| compound | symmetry | system | method | remark | result |
|---|---|---|---|---|---|
| (11-2) Tl3GdBr6 surface | C2 | - | r2SCAN+rVV10 | - | E$_{surf}$ 0.2 J/m^2 |
| NaRh$_{4}$Ge$_{6}$ | I$\bar{4}$2m | - | r2SCAN | - | G 64 GPa; modulus of elasticity 166 GPa |
| Ca$_{3}$SiO$_{4}$Cl$_{2}$ | P2$_{1}$/c | - | r2SCAN | - | E$_{form}$ -3.2 eV/atom |
| Al2AsP | P-4m2 | interstitial Kr | r2SCAN, against HSE06's band edges | - | donor depth below E$_{c}$ 0.78 eV; deepest defect level measured from the nearest band edge 0.95 eV |
| In2SnTe | I-42d | (211) surface | r2SCAN+rVV10 | - | E$_{surf}$ 0.5 J/m^2 |
| (11$\bar{2}$0) Y$_{2}$Mn$_{2}$Co$_{15}$ surface | R$\bar{3}$m | - | r2SCAN | - | E$_{surf}$ 2.1 J/m^2 |
| MgTiGa$_{2}$ | P4/mmm | - | r2SCAN | - | bulk modulus K 85 GPa |
| orthorhombic MgGeN$_{2}$ | Pna2$_{1}$ | - | derived from HSE06, and from the study of doping limits (r2SCAN, against HSE06's band edges) | - | width of the Fermi-level window between the doping limits 2.30 eV |
| (1 $\bar{1}$ 1) Ga$_{8}$P$_{8}$TeSe$_{31}$ surface | P1 | - | r2SCAN+rVV10 | - | E$_{surf}$ 0.2 J/m^2 |
| Ba$_{3}$La$_{8}$EuF$_{32}$ | P1 | - | PBE0 | the magnetic order is undecided | magnetic moment per atom 0.2 μ_B/atom |
| (1 1 2) MgZnS$_{2}$ surface | P$\bar{4}$m2 | - | r2SCAN | - | VBM depth below vacuum 6.5 eV |
| ferrocolumbite (FeNb$_{2}$O$_{6}$) | - | - | HSE06 | - | E$_{form}$ -2.5 eV/atom |